a-InGaZnO$_4$, O atom (bonded to 3 In and 1 Ga; 3.81 Å from the defect) at an O vacancy holding one H (charge -1; as H on metal; the missing O was bonded to 1 In and 3 Zn; nearest metals In at 1.4 Å, Zn at 2.2 Å, Zn at 2.4 Å, Zn at 3.0 Å and In at 3.2 Å) by DFT-r2SCAN (remark: such values missed their lab check; a learned potential made the glass; metals trap two of the electrons, and in HSE06 such forms are almost never as stable as charge +1; includes a lasting rearrangement of the glass) -> ¹⁷O C_Q -1.55 MHz, electric field gradient asymmetry parameter 0.88
amorphous In-Ga-Zn oxide (In:Ga:Zn = 4:2:3), O atom (bonded to 2 In and 1 Ga at 1.84 to 2.09 Å), defect-free, quenched sample 1 by HSE06 on r2SCAN geometries (remark: such values missed their lab check; a learned potential made the glass) -> ¹⁷O C_Q 4.42 MHz
amorphous In-Ga-Zn oxide (In:Ga:Zn = 1:1:2), O atom (bonded to 1 In, 1 Ga and 1 Zn at 1.89 to 2.03 Å), defect-free, quenched sample 4 by r2SCAN with semicore states (remark: such values missed their lab check; a learned potential made the glass) -> ¹⁷O C_Q 4.23 MHz
amorphous In-Ga-Zn-O (In:Ga:Zn = 5:1:3), O atom (bonded to 3 In and 1 Zn; 3.36 Å from the defect) at an O vacancy (charge 0; the missing O was bonded to 2 In, 1 Ga and 1 Zn; nearest metals In at 1.6 Å, In at 2.0 Å, Zn at 2.5 Å, Ga at 2.8 Å and Zn at 3.6 Å) by DFT-r2SCAN (remark: such values missed their lab check; a learned potential made the glass) -> ¹⁷O C_Q 1.35 MHz, electric field gradient asymmetry parameter 0.77
amorphous In-Ga-Zn-O (In:Ga:Zn = 1:1:4), O atom (bonded to 1 In, 1 Ga and 2 Zn; to 1 Ga and 2 Zn without the defect; 3.86 Å from the defect) at interstitial H (charge +1; as a hydroxyl; nearest metals Zn at 2.3 Å, Zn at 2.4 Å, Zn at 2.4 Å, In at 2.5 Å and Zn at 2.6 Å) by HSE06 on r2SCAN geometries (remark: such values missed their lab check; a learned potential made the glass; includes a lasting rearrangement of the glass) -> ¹⁷O C_Q 3.74 MHz
a-In$_2$O$_3$, O atom (bonded to 3 In at 2.03 to 2.11 Å), no defects, quench #2 by LAK on r2SCAN geometries (remark: such values missed their lab check; a learned potential made the glass) -> ¹⁷O C_Q 3.26 MHz
amorphous In-Ga-O with In:Ga = 3:1, O atom (bonded to 2 In and 1 Ga; 2.34 Å from the defect) at interstitial H (charge -1; as H on metal; nearest metals In at 1.8 Å, In at 2.0 Å, Ga at 2.8 Å, In at 3.0 Å and Ga at 3.7 Å) by HSE06 on r2SCAN geometries (remark: such values missed their lab check; a learned potential made the glass; usually not the lowest form at this charge) -> ¹⁷O C_Q 3.23 MHz
a-Ga$_2$O$_3$, O atom (bonded to 3 Ga; 3.21 Å from the defect) at interstitial H (charge -1; as a hydroxyl; nearest metals Ga at 2.4 Å, Ga at 2.5 Å, Ga at 2.5 Å, Ga at 2.6 Å and Ga at 2.9 Å) by DFT-r2SCAN (remark: such values missed their lab check; a learned potential made the glass; metals trap two of the electrons, and in HSE06 such forms are almost never as stable as charge +1) -> ¹⁷O C_Q 5.04 MHz, electric field gradient asymmetry parameter 0.19
amorphous In-Ga-Zn-O (In:Ga:Zn = 5:1:6), O atom (bonded to 2 In and 2 Zn at 1.94 to 2.23 Å), no defects, quench #2 by LAK on r2SCAN geometries (remark: such values missed their lab check; a learned potential made the glass) -> ¹⁷O C_Q 2.69 MHz
amorphous In-Ga-Zn oxide (In:Ga:Zn = 2:1:2), O atom (bonded to 3 In; to 3 In and 1 Ga without the defect; 2.88 Å from the defect) at an O vacancy holding one H (charge +1; as H on metal; the missing O was bonded to 2 In and 2 Zn; nearest metals In at 2.1 Å, In at 2.3 Å, Zn at 2.5 Å, Zn at 3.1 Å and In at 3.7 Å) by HSE06 on r2SCAN geometries (remark: such values missed their lab check; a learned potential made the glass; the sign means little, as η is near 1) -> ¹⁷O C_Q 3.69 MHz
amorphous In-Ga-O with In:Ga = 1:5, O atom (bonded to 2 In and 1 Ga; 3.56 Å from the defect) at an O vacancy (charge +2; the missing O was bonded to 2 In and 2 Ga; nearest metals Ga at 2.0 Å, In at 2.4 Å, In at 3.0 Å, Ga at 3.1 Å and In at 3.3 Å) by DFT-r2SCAN (remark: such values missed their lab check; a learned potential made the glass; includes a lasting rearrangement of the glass) -> ¹⁷O C_Q 5.99 MHz, electric field gradient asymmetry parameter 0.63
amorphous In-Ga-Zn-O (In:Ga:Zn = 4:1:1), O atom (bonded to 2 In and 1 Zn; 3.89 Å from the defect) at interstitial H (charge -1; as a hydroxyl; nearest metals In at 2.4 Å, Zn at 2.6 Å, In at 2.8 Å, In at 2.8 Å and In at 3.1 Å) by LAK on r2SCAN geometries (remark: such values missed their lab check; a learned potential made the glass; metals trap two of the electrons, and in HSE06 such forms are almost never as stable as charge +1; includes a lasting rearrangement of the glass) -> ¹⁷O C_Q 4.11 MHz